1. Sr2Sb2O2S3 in P2/c: r²SCAN density 4.51 g/cm³, energy above competing phases 2 meV/atom, cohesive energy 4.29 eV/atom
2. NiFeOF3 in Pmmm: r2SCAN+U density 4.71 g/cm³, energy above competing phases 44 meV/atom
3. Cu8Rb3S6 in C2/m: r²SCAN density 4.87 g/cm³, energy above competing phases 27 meV/atom, cohesive energy 3.62 eV/atom, states at Fermi level 0.34 per eV per atom
4. Chevrel-phase Mo3S4: r²SCAN density 5.11 g/cm³, energy above competing phases 51 meV/atom, cohesive energy 4.89 eV/atom, states at Fermi level 0.58 per eV per atom; vs measured: density = 5.2 g/cm³ (X-ray density from lattice parameters)